DFT results

[DFT-LDA] ZrGa₂Si (P4/mmm), on the lattice of ZrGa2Al: density of states within about 0.2 eV of the Fermi level = 0.500 states/eV per atom
[r²SCAN] SnIrF₆ (R-3): volume = 14.1 Å³ per atom
[r²SCAN] Cs₃RbAg₂P₂ (Pm) (remark: without LO-TO splitting): highest zone-center phonon = 281 cm⁻¹
[GGA-PBEsol] Sr₂CoO₂Cl₂ (I4/mmm): density of states within about 0.2 eV of the Fermi level = 0.469 states/eV per atom, spin polarisation near the Fermi level = -81.40 %, largest spin moment on one atom = 1.904 μB
[HSE] Fr₅CuO₂Te (P4/mmm), -2% biaxial strain in the (110) plane (remark: without LO-TO splitting): highest zone-center phonon = 611 cm⁻¹
[r²SCAN] Ca₂InSbO₆ (C2/m): formation energy = -2.41 eV per atom
[TASK] Al6PSb5 (P3m1): hole mass (harmonic mean over directions) = 0.302 m_e
[HSE] K₄SnPbSe₂Te₂ (Pm): computed smallest direct gap = 1.704 eV
[GGA-PBEsol] K₄InI₃Br₂ (C2/m): volume = 39.4 Å³ per atom
[GGA-PBEsol] Hf₄TaW₃Si₄ (I-42m): density of states within about 0.4 eV of the Fermi level = 0.487 states/eV per atom, highest zone-centre vibration of the computed cell = 375.5 cm⁻¹
[GGA-PBEsol] Ta₂WSi₆ (C222): volume = 14.0 Å³ per atom
[rVV10] InGa₃Se₄I₄ (P1): volume = 32.8 Å³ per atom
[GLLB-SC] AlN (F-43m): computed band gap = 6.00 eV; vs experiment: band gap = 5.34 eV (zincblende)
[DFT-LDA] Mg₃ZnSe₄ (P-43m), at 10 GPa: computed band gap = 2.48 eV
[PET-OMAD-S (machine-learned potential)] SnSi4 (C2/m): bulk modulus = 74 GPa
[r²SCAN] Sn₃Ge₂Si₃ (P3m1), at 0.5 GPa: lowest optical phonon at the zone centre (negative if imaginary) = 35.98 cm⁻¹